Simulation summary

r²SCAN + spin-orbit coupling gives free holes in ZrBeSi (P6_3/mmc) (remark: The undoped crystal's own electrons and holes change the coefficient by 10 μV/K or more up to 10²¹ per cm³ at 300 K, up to 10²¹ at 600 K and up to 10²¹ at 900 K, and the second set's often at heavier doping and lower temperature too. Those values, of which some even have their sign reversed, hang on the overlap, and on giving electrons and holes the same relaxation time. HSE06 gives these bands no gap) a Seebeck coefficient at 900 K (doping 1e+18 per cm³) of -15 μV/K, a Seebeck coefficient at 900 K (doping 1e+19 per cm³) of -15 μV/K, a Seebeck coefficient at 900 K (doping 1e+20 per cm³) of -10 μV/K and a Seebeck coefficient at 900 K (doping 1e+21 per cm³) of 30 μV/K.

HSE06 + spin-orbit coupling predicts that conduction-band electrons in BiRhSe (P2_13) has a Seebeck coefficient at 900 K (doping 1e+18 per cm³) of 104 μV/K, a Seebeck coefficient at 900 K (doping 1e+19 per cm³) of -81 μV/K, a Seebeck coefficient at 900 K (doping 1e+20 per cm³) of -340 μV/K and a Seebeck coefficient at 900 K (doping 1e+21 per cm³) of -169 μV/K.

HSE06 + spin-orbit coupling gives conduction-band electrons in CaCrO4 (Cmcm) a Seebeck coefficient at 900 K (doping 1e+18 per cm³) of -867 μV/K, a Seebeck coefficient at 900 K (doping 1e+19 per cm³) of -668 μV/K, a Seebeck coefficient at 900 K (doping 1e+20 per cm³) of -470 μV/K and a Seebeck coefficient at 900 K (doping 1e+21 per cm³) of -272 μV/K.

r²SCAN + spin-orbit coupling predicts that conduction-band electrons in BiNbO4 (Cmc2_1) has a Seebeck coefficient at 900 K (doping 1e+18 per cm³) of -663 μV/K, a Seebeck coefficient at 900 K (doping 1e+19 per cm³) of -465 μV/K, a Seebeck coefficient at 900 K (doping 1e+20 per cm³) of -273 μV/K and a Seebeck coefficient at 900 K (doping 1e+21 per cm³) of -124 μV/K.